Simulation summary

matteuccite (NaHSO4·H2O) was studied in r2SCAN+rVV10, where its computed band gap equals 6.26 eV. FeMgO4Si in Pnma was studied in r2SCAN+U, where its computed band gap equals 3.33 eV. BaMgO2 in P3_121 was studied in HSE06, where its computed band gap equals 4.76 eV. Cd2SiTe4 in I-42m was studied in HSE06, where its computed band gap equals 2.26 eV. Within HSE06, Fe2Li3Mn4O12 in P-1 is found to have a computed band gap of 1.93 eV. Within r2SCAN, La4RuSi5O18 in Pm is found to have a computed band gap of 1.22 eV. Within G0W0 with spin-orbit coupling, ZnBeO2 in I-42d is found to have a computed band gap of 5.51 eV. Ag3BiTe4 in C2/m was studied in r2SCAN+rVV10, where its computed band gap equals 0.00 eV.